r2SCAN+D3(BJ) predicts that Nb₂Mo₄IrPt (space group Pm, #6) has a density of states within about 0.4 eV of the Fermi level of 0.991 states/eV per atom.

r²SCAN predicts that a neutral N monovacancy (V_N) (next to 6 Ti) in HfTi₂N₃ (space group P3̄m1, #164) (periodic cell with 24 atoms) has a density of states within about 0.4 eV of the Fermi level of 0.404 states/eV per atom.

GFN1-xTB (tight binding) predicts that neutral antisite Ge on the Si sublattice (Ge_Si) (3-fold site) in Si₂CGe (space group P3m1, #156) (periodic cell with 36 atoms) has a density of states within about 0.4 eV of the Fermi level of 0.157 states/eV per atom.

PBEsol gives a neutral Si monovacancy (V_Si) in LaPt₃Si (space group Pm, #6) (periodic cell with 30 atoms) a density of states within about 0.4 eV of the Fermi level of 0.401 states/eV per atom.

r²SCAN gives Hf substituting for Nb (site 1 of 2) in TiNb2N3 (space group Cmcm) (25% Hf) a density of states within about 0.4 eV of the Fermi level of 0.400 states/eV per atom.

PBEsol predicts that As on the N site (As_N) in rock-salt ZrN (space group Fm3̄m, #225) (substitution level 1/16) has a density of states within about 0.4 eV of the Fermi level of 0.321 states/eV per atom.

PBEsol gives neutral O at an interstitial site (Oᵢ) in Ta₂NbN₃ (space group P6̄2c, #190) (periodic cell with 36 atoms) a density of states within about 0.4 eV of the Fermi level of 0.108 states/eV per atom.

rSCAN predicts that Mo on the W site (Mo_W) (next to 2 Ge and 8 Si) in ordered WGe₀.₇₅Si₁.₂₅ (space group Amm2, #38) (Mo doping level: 25%) has a density of states within about 0.4 eV of the Fermi level of 0.130 states/eV per atom.

LDA predicts that neutral antisite Mg on the Sc sublattice (Mg_Sc) in B2 MgSc (space group Pm3̄m, #221) (periodic cell with 32 atoms) has a density of states within about 0.4 eV of the Fermi level of 1.067 states/eV per atom.

r2SCAN+rVV10 gives TiAl (space group C2/m, #12) a density of states within about 0.4 eV of the Fermi level of 0.606 states/eV per atom.

r2SCAN+SOC gives Y on the Th site (Y_Th) (14-fold site) in Th₃Al₂ (space group P4/mbm, #127) (substitution level 1/18) (remark: doubtful: the cells may differ in a second way, such as a distortion that only some of them made, so their differences needn't come from the stated change) a density of states within about 0.4 eV of the Fermi level of 1.107 states/eV per atom.

PBE+D3(BJ) gives neutral antisite Nb on the Se sublattice (Nb_Se) in NbWS₃Se (space group P3m1, #156) (24-atom simulation cell, +2% equibiaxial strain parallel to (0001)) a density of states within about 0.4 eV of the Fermi level of 0.315 states/eV per atom.

PBEsol predicts that a neutral C monovacancy (V_C) (site 3 of 4) in TaNb₂C₃ (space group P2/m, #10) (periodic cell with 24 atoms) has a density of states within about 0.4 eV of the Fermi level of 0.354 states/eV per atom.

optB88-vdW gives Pt substituting for Ni (9-fold site) in Ni2Al5 (space group P63/mmc) (1 in 8) a density of states within about 0.4 eV of the Fermi level of 0.329 states/eV per atom.

r2SCAN+rVV10 predicts that neutral antisite Ge on the Pt sublattice (Ge_Pt) (next to 2 Ge, 6 Pt and 2 Si) in ordered Pt₂Ge₀.₂₅Si₀.₇₅ (space group C2/m, #12) (periodic cell with 24 atoms) has a density of states within about 0.4 eV of the Fermi level of 0.342 states/eV per atom.

r²SCAN gives ThRu2B2 (space group Fddd) a density of states within about 0.4 eV of the Fermi level of 0.319 states/eV per atom.

PBE+rVV10L gives ordered Sr₀.₅Ca₀.₅Pt₃O₄ (space group Pm3̄, #200) a density of states within about 0.4 eV of the Fermi level of 0.221 states/eV per atom.

MS2 predicts that Cs₄Ba₅Na₃ (space group Amm2, #38) has a density of states within about 0.4 eV of the Fermi level of 1.271 states/eV per atom.

LAK gives Pt3Hg (space group Pm-3m) a density of states within about 0.4 eV of the Fermi level of 0.829 states/eV per atom.

LDA gives O on the N site (O_N) in HfNbCN (space group R3m, #160) (O doping level: 14.3%) a density of states within about 0.4 eV of the Fermi level of 0.318 states/eV per atom.

optB88-vdW predicts that ordered Sn₀.₂₅Ge₀.₇₅ (space group P3m1, #156) has a density of states within about 0.4 eV of the Fermi level of 0.115 states/eV per atom.

LDA predicts that Br on the Se site (Br_Se) in GeSb₂Se₂Te₂ (space group R3̄m, #166) (substitution level 1/8) has a density of states within about 0.4 eV of the Fermi level of 0.429 states/eV per atom.

LDA predicts that ordered Sn₀.₂₅Si₀.₂₅Ge₀.₅ (space group P3m1, #156) (at a (0001) biaxial strain of +2%) has a density of states within about 0.4 eV of the Fermi level of 0.120 states/eV per atom.

PBEsol gives KBiPb (space group Imma, #74) (remark: doubtful: the k-mesh, or the interpolation on it, may be too coarse) a density of states within about 0.4 eV of the Fermi level of 0.410 states/eV per atom.